Calculated properties

PET-OMat-S (machine-learned potential) predicts that B3AlN4 in Amm2 has a VRH shear modulus G of 207.2 GPa, a Hill-averaged Young's modulus of 504.1 GPa, a ν (Hill average) of 0.216, a Vickers hardness (empirical model) of 31.30 GPa, a polycrystalline longitudinal elastic wave velocity vl of 13.05 km s⁻¹ and a polycrystalline shear wave velocity of 7.857 km s⁻¹.
MACE-MPA-0 (machine-learned potential) predicts that Zr2GaSe4 in P2/m has a VRH shear modulus G of 19.23 GPa, a Hill-averaged Young's modulus of 44.15 GPa, a ν (Hill average) of 0.148, a polycrystalline longitudinal elastic wave velocity vl of 2.996 km s⁻¹, a polycrystalline shear wave velocity of 1.926 km s⁻¹ and a θD^el of 212.6 K.